DFT results

Q: What does DFT-PBEsol give for FeGaGe (Fddd, orthorhombic)?
A: The density of states within about 0.4 eV of the Fermi level is 0.500 states/eV per atom, the spin polarisation near the Fermi level is -21.94 % and the largest spin moment on one atom is 1.196 μB.

Q: What does DFT-HSE06 give for the (001) surface plane of Nb2W2Mo3 (C2/m, monoclinic) (21.1-Å-thick slab)?
A: The density of states within about 0.2 eV of the Fermi level is 0.486 states/eV per atom.

Q: What does DFT-r2SCAN give for Ta3VCo2 (Fmm2, orthorhombic)?
A: The density of states within about 0.4 eV of the Fermi level is 0.947 states/eV per atom and the energy of mixing from Ta2Co and V2Co in the I4/mcm structure is 31.85 meV/atom.

Q: What does DFT-PBEsol give for the (001) surface plane of CaRu4Ge6 (I-42m, tetragonal) (9.1-Å-thick slab)?
A: The mean distance to the nearest neighbour is 2.479 Å, the distance between the film's outermost nuclei is 8.113 Å and the shortest distance between two atoms is 2.401 Å.

Task: estimate the DFT-r2SCAN result for the (100) surface plane of BeCdSn2As4 (I-4, tetragonal) (8.7-Å-thick slab).
Answer: electron affinity 4.05 eV

Q: What does DFT-r2SCAN give for Co-site Cu in Y2CoZn (Fm-3m, cubic) (sublattice concentration 1/8)?
A: The lattice constant a is 6.895 Å, the mean distance from the doped site to its 8 nearest neighbours is 3.031 Å and the change in volume per atom is 0.851 %.

Task: estimate the DFT-r2SCAN result for the (11-20) surface plane of Sc4Zn3Al (R-3m, rhombohedral) (9.4-Å-thick slab).
Answer: mean distance to the nearest neighbour 2.844 Å, distance between the film's outermost nuclei 7.322 Å and shortest distance between two atoms 2.792 Å

Q: What does DFT-PBEsol give for a neutral vacant Ru site in BaRuIrGe2 (I-4m2, tetragonal) (calculated in a cell of 25 atoms)?
A: The density of states within about 0.4 eV of the Fermi level is 0.431 states/eV per atom.

Q: What does DFT (LDA) give for the (100) surface of BaGa (I4/mmm) (11.0 Å film) (remark: doubtful: it includes the strain energy of another functional's geometry)?
A: The surface energy is 0.83 J/m².

Task: estimate the GAM result for the (11-20) surface plane of Ba2Ga3Si (P-6m2, hexagonal) (8.6-Å-thick slab) (remark: doubtful: it includes the strain energy of another functional's geometry).
Answer: surface energy 0.56 J/m²

Task: estimate the r2SCAN+D3(BJ) result for Sb-site Ru (3-fold site) in Sb2AsS2 (C2/m, monoclinic) (sublattice concentration 1/12).
Answer: substitution energy 1.51 eV

Task: estimate the SG4 result for Ca-site Sr in Ca2LaAgF8 (I4/mmm, tetragonal) (sublattice concentration 1/4).
Answer: substitution energy -0.04 eV

Q: What does OFR2 give for Nb-site Ag in A15 Nb3Al (sublattice concentration 1/24)?
A: The density of states within about 0.4 eV of the Fermi level is 1.041 states/eV per atom.

Task: estimate the LDA+U result for the (110) surface plane of K2PuCl6 (C2/m, monoclinic) (5.9-Å-thick slab).
Answer: net moment 0.44 μB per atom

Task: estimate the DFT-r2SCAN result for SrRuPb2O6 (P21/c, monoclinic).
Answer: density of states within about 0.4 eV of the Fermi level 0.202 states/eV per atom, spin polarisation near the Fermi level 74.56 % and largest spin moment on one atom 1.620 μB

Q: What does PET-OMAD-S (machine-learned potential) give for C-site Ge (site 5 of 8) in TaSiC2 (Cm, monoclinic) (sublattice concentration 1/24)?
A: The substitution energy is 2.77 eV.

Task: estimate the vdW-DF-cx result for Si-site Sn in Be2Si2P3As (C2, monoclinic) (sublattice concentration 1/16) (remark: doubtful: it includes the strain energy of another functional's geometry).
Answer: substitution energy 0.72 eV

Q: What does PBEsol+DMFT give for Cu-site Pd in 3R-CuInO2 (sublattice concentration 1/7)?
A: The largest lasting moment of a d shell in the paramagnet is 0.616 μB and the largest instantaneous moment of a d shell is 0.878 μB.

Q: What does DFT-PBEsol give for neutral interstitial Y in CaY2Te3 (P-3m1, trigonal) (24-atom cell, chemical potentials of the pure elements)?
A: The defect formation energy is 4.11 eV.

Task: estimate the DFT-HSE06 result for BeCdSe2 (Pna21).
Answer: calculated widest gap near the Fermi level 2.832 eV and calculated gap between filled and empty levels 2.832 eV

Q: What does DFT-PBEsol give for a neutral Ca vacancy in CaCO3 (P-1) (30-atom cell)?
A: The net spin moment of the cell is 2 μB and the largest spin moment on one atom is 0.158 μB.

Task: estimate the DFT-PBEsol result for the (110) surface of VWFe2 (P4/mmm) (5.8 Å film).
Answer: spin polarisation near the Fermi level -16.34 %

Task: estimate the DFT-PBEsol result for a thin (110)-oriented layer of ScCuSe2 (film thickness ~11 Å, plane indexed on the ordered lattice, Te replacing the outermost Se atoms).
Answer: ionization potential 5.07 eV

Task: estimate the PET-OMat-S (machine-learned potential) result for Ta5Fe (P4/mmm, tetragonal).
Answer: volume 17.0 Å³ per atom

Task: estimate the DFT-r2SCAN result for the (110) surface plane of ZrCu2Ga (Fm-3m, cubic) (4.3-Å-thick slab).
Answer: surface energy 1.65 J/m²

Task: estimate the sX-LDA result for the (110) surface of SnS2 (I-42d) (10.1 Å film) (remark: doubtful: it includes the strain energy of another functional's geometry).
Answer: surface energy 0.69 J/m²

Q: What does vdW-DF3-opt2 give for Cu-site Pt in Ag5Cu (Amm2, orthorhombic) (sublattice concentration 1/6)?
A: The substitution energy is -0.45 eV.

Task: estimate the PET-OMat-S (machine-learned potential) result for neutral C at an interstitial site in BaInGe (P3m1, trigonal) (27-atom cell, chemical potentials of the pure elements).
Answer: defect formation energy 2.26 eV

Task: estimate the DFT-r2SCAN result for Sr2Pt8Sb5P7 (P1, triclinic).
Answer: density 9.553 g/cm³, mean distance to the nearest neighbour 2.459 Å, lattice constant a 6.057 Å, lattice constant b 6.070 Å, lattice constant c 12.13 Å and mean distance from Sb to its 4 nearest neighbours 2.592 Å

Q: What does DFT-r2SCAN give for the (11-20) surface plane of Sr2CoCuP2 (P-6m2, hexagonal) (7.8-Å-thick slab)?
A: The largest spin moment on one atom is 1.851 μB.

Q: What does SCAN+rVV10 give for the (010) surface plane of SnHg3Se4 (Pmn21, orthorhombic) (15.0-Å-thick slab)?
A: The ionization potential is 4.85 eV.

Q: What does DFT-HSE06 give for TaN (P63/mmc)?
A: The density of states within about 0.4 eV of the Fermi level is 0.118 states/eV per atom.